Computed values

DFT-r2SCAN predicts that the (11-26) face of hexagonal scandium tantalum boride (Sc2TaB6) (P6/mmm) has an E_vac − EF of 3.81 eV.
DFT-PBEsol predicts that the (10-17) face of rhombohedral Ca2Pt3In intermetallic (R-3m) has an E_vac − EF of 3.49 eV.
DFT-r2SCAN predicts that the (041) face of orthorhombic AcPb3 intermetallic (Cmcm) has an E_vac − EF of 3.76 eV.
DFT-r2SCAN predicts that the (210) face of CsCl-type LaMg has an E_vac − EF of 3.06 eV.
r2SCAN+rVV10 predicts that the (010) surface of PbPtSe (Pca21) has an E_vac − EF of 5.43 eV.
DFT-PBEsol predicts that the (110) surface of Ti2W3Mo5Re4 (P4/mmm) has an E_vac − EF of 4.74 eV.
DFT-r2SCAN gives the (100) face of tetragonal Co4Pt intermetallic (I4/m) an E_vac − EF of 4.38 eV.
DFT-r2SCAN predicts that the (012) face of orthorhombic PtGa intermetallic (Pnma) has an E_vac − EF of 4.49 eV.
DFT-r2SCAN gives the (110) face of tetragonal uranium tungsten carbide (UW4C4) (I4/m) an E_vac − EF of 2.40 eV.
DFT-r2SCAN predicts that the (01-12) surface of TiV2O3 (P-3m1) has an E_vac − EF of 2.71 eV.
In experiments on HfN (Fm-3m), the work function is 3.7 eV. DFT-r2SCAN predicts that the (10-12) face of hexagonal HfN (hafnium nitride) (P63/mmc) has an E_vac − EF of 3.58 eV.
DFT-r2SCAN gives the (211) surface of Mg2PtH (I4/mcm) an E_vac − EF of 3.87 eV.
DFT-r2SCAN predicts that the (0001) face of hexagonal scandium vanadium boride (ScV3B8) (P6/mmm) has an E_vac − EF of 3.51 eV.
r2SCAN+D4 gives the (0001) face of trigonal Hf2CCl2 (P-3m1) an E_vac − EF of 3.83 eV.
DFT-r2SCAN predicts that the (111) face of cubic Ca6Pb2ON (Fm-3m) has an E_vac − EF of 3.84 eV.
DFT-r2SCAN predicts that the (111) face of cubic ScRh2In intermetallic (Fm-3m) has an E_vac − EF of 3.11 eV.
DFT-r2SCAN gives the (100) surface of Pt4HgZn3 (Pmmm) an E_vac − EF of 4.42 eV.
DFT-r2SCAN predicts that the (001) face of tetragonal cobalt aluminum germanide (Co6AlGe) (P4/mmm) has an E_vac − EF of 4.34 eV.
DFT-r2SCAN predicts that the (010) face of orthorhombic Nb3W intermetallic (Immm) has an E_vac − EF of 4.60 eV.
DFT-r2SCAN predicts that the (010) face of orthorhombic calcium manganese antimonide (CaMnSb3) (Pbcm) has an E_vac − EF of 4.08 eV.
DFT-r2SCAN gives the (10-13) surface of ErMg2SeS2 (P-3m1) an E_vac − EF of 3.10 eV.
r2SCAN+rVV10 predicts that the (010) face of orthorhombic magnesium scandium sulfide (MgSc2S3) (Immm) has an E_vac − EF of 2.51 eV.
When TaSi2 (P6222) is measured, the work function is 4.71 eV (298 K). r2SCAN+rVV10 predicts that the (0001) face of C40 tantalum disilicide (P6222) has an E_vac − EF of 4.27 eV.
DFT-r2SCAN gives the (10-1) surface of MgHfZrN3 (C2/m) an E_vac − EF of 2.10 eV.
DFT-r2SCAN gives the (110) face of tetragonal CoNi2Ga7 intermetallic (I4/mmm) (no spin) an E_vac − EF of 4.26 eV.
r2SCAN+rVV10 predicts that the (110) face of tetragonal lanthanum arsenide (La4As3) (I4/mmm) has an E_vac − EF of 2.77 eV.
DFT-r2SCAN predicts that the (10-10) face of hexagonal chromium technetium carbide (CrTc2C2) (P63/mmc) (no spin) has an E_vac − EF of 4.82 eV.
DFT-r2SCAN gives the (101) face of orthorhombic Cu3Si (tricopper silicide) (Pmmn) an E_vac − EF of 4.56 eV.
DFT-r2SCAN gives the (100) face of orthorhombic palladium platinum gold oxide (Pd19Pt2Au6O30) (Immm) an E_vac − EF of 5.62 eV.
DFT-r2SCAN gives the (100) face of tetragonal nickel beryllium silicide (Ni2Be6Si) (I41/amd) (no spin) an E_vac − EF of 4.32 eV.
DFT-r2SCAN gives the (10-12) face of trigonal scandium vanadium carbide (Sc2VC2) (P-3m1) an E_vac − EF of 3.20 eV.
DFT-r2SCAN gives the (31-2) face of monoclinic yttrium scandium zirconium nitride (YSc2Zr2N5) (C2/m) an E_vac − EF of 1.85 eV.